Compound & Symmetry & System & Theory & Remark & Result \\
\hline
orthorhombic Co-Ni-Al compound CoNiAl$_2$(100) surface & Pmma & 6.1 Å thin film & r²SCAN & - & work function Φ 4.9 eV \\
B1 LiCl(110) surface & - & 14.3 Å thin film & GGA-PBEsol & - & E$_{vac}$ − E$_{VBM}$ 6.7 eV \\
Sb4Ga2Se6Te3 & Cm & sheet, 2 layers & PBE+D3(BJ) & doubtful & E$_{vac}$ − E$_{VBM}$ 4.4 eV \\
rhombohedral NaAlSSe(11$\bar{2}$0) surface & R3m & 9.0 Å thin film & GGA-PBE & - & E$_{vac}$ − E$_{VBM}$ 4.8 eV \\